Simulation summary

r²SCAN gives KMo2O4 (C2/c) a V/N of 13 Å³ per atom.

r²SCAN gives the (021) surface of TiTa2Co2CuInSn2 (Imm2) (no spin) (remark: may be polar) a surface energy of 2.1 J/m².

the study of doping limits (r²SCAN+rVV10, against HSE06's band edges) predicts that Cs4TiSiAs4 (I222) has an n-type doping limit below the conduction band minimum of -0.28 eV.

r²SCAN gives Sc4Zr2Nb4GeC8 (R-3m) a ΔH$_{f}$ of -0.8 eV/atom.

r²SCAN+rVV10 predicts that GdAg$_{7}$ZnSn$_{3}$Te$_{4}$Se$_{8}$ (P1, #1) has a K$_{0}$ of 35 GPa.

r²SCAN predicts that 1T-ZrS2 (P-3m1) has a V/N of 24 Å³ per atom.

r²SCAN gives Zn2GaTaN4 (Pbca) a magnetic moment of 0.0 Bohr magnetons per atom.

r²SCAN gives the (100) surface of CaGa2Te4 (I-4) a surface energy of 0.3 J/m².

HSE06 predicts that BVO (P$\bar{4}$, #81) has a calculated energy gap of 3.3 eV.

r²SCAN predicts that Be$_{4}$ZrN$_{4}$ (I422, #97) has a mass density of 3.76 g/cc and a cohesive energy of 5.41 eV/atom.

r²SCAN predicts that Li6Ca3MgP2N8 (P1) has a modulus of rigidity (G) of 65 GPa and a modulus of elasticity of 154 GPa.

r²SCAN+rVV10 gives CoAlTe (C2/m, #12) a magnetic moment of 0.0 Bohr magnetons per atom.

HSE06 gives In$_{19}$AlSb$_{4}$As$_{16}$ (P1, #1) a calculated energy gap of 0.5 eV.

HSE06 predicts that SrRuH$_{8}$ (I4mm, #107) has a calculated energy gap of 4.8 eV.

r²SCAN gives the Be$_{2}$AlCN(11$\bar{2}$0) surface (P6$_{3}$cm, #185) an ionisation energy of 4.6 eV.

r²SCAN+U predicts that iron microcline (KFeSi$_{3}$O$_{8}$) has a K$_{0}$ of 57 GPa.

HSE06+D3 gives LaCu$_{3}$S$_{3}$ (R$\bar{3}$c, #167) a calculated energy gap of 0.7 eV.

r²SCAN+rVV10 gives Ra6AgS5 (P-3m1) a V/N of 37 Å³ per atom.

r²SCAN predicts that Ti$_{7}$N$_{8}$ (Fmm2, #42) has a ΔH$_{f}$ of -1.8 eV/atom.

r²SCAN predicts that the YHfRe$_{3}$Os(11$\bar{2}$0) surface (P6$_{3}$mc, #186) has a surface energy of 2.6 J/m².

HSE06 predicts that Cd$_{3}$TeS$_{2}$ (P3m1, #156) has a calculated energy gap of 0.8 eV.

r²SCAN gives Ag$_{3}$SF (R3c, #161) a calculated E$_{g}$^dir of 0.69 eV.

r²SCAN predicts that the (101) surface of Cr3BO6 (Pnma) has an ionisation energy of 4.9 eV.

r²SCAN gives Zr$_{3}$Ta$_{6}$PbSnC$_{7}$ (P3m1, #156) a mass density of 11.34 g/cc, an energy relative to competing phases of 75 meV/atom, a cohesive energy of 7.58 eV/atom and a total density of states (TDOS) at E$_{F}$ of 0.32 per eV per atom.

r²SCAN+U predicts that Ni$_{7}$V$_{16}$O$_{48}$ (P$\bar{1}$, #2) has a V/N of 11 Å³ per atom.

r²SCAN+rVV10 predicts that OsIn$_{2}$Ga (P4$_{2}$/mnm, #136) has a V/N of 21 Å³ per atom.

r²SCAN gives the (010) surface of Re3Ge7 (Cmcm) (remark: on (010), nearest to Ge) a dissociation barrier of adsorbed H$_{2}$O (r2SCAN) of 0.52 eV, a ΔE‡_diss from H$_{2}$O(g) (r²SCAN) of 0.30 eV, a r²SCAN co-adsorption energy of adjacent H$_{2}$O fragments of -0.91 eV and an E$_{TS}$ for H$_{2}$O dissociation in r2SCAN of 0.3 eV.

r²SCAN gives the He interstitial (He$_\text{i}$) in MgHf$_{3}$N (P$\bar{3}$m1, #164) an interstitial helium binding energy of -2.11 eV, a lattice volume expansion due to a single helium interstitial of 6.2 Å^3 and a change in the cell's net magnetic moment due to a single helium interstitial of 0.00 μB.

r²SCAN predicts that the Ta$_{5}$PtZn$_{2}$(001) surface (P$\bar{4}$m2, #115) has a surface energy of 2.3 J/m².

HSE06 gives yttrium zirconate (Ama2, #40) a magnetic moment of 0.0 Bohr magnetons per atom.

r²SCAN+rVV10 gives KBa$_{6}$CaBi$_{3}$Te$_{3}$ (R3, #146) a magnetic moment of 0.0 Bohr magnetons per atom.

r²SCAN+U predicts that Ni$_{12}$FeO$_{13}$ (R$\bar{3}$, #148) has a mass density of 6.70 g/cc and an energy relative to competing phases of 14 meV/atom.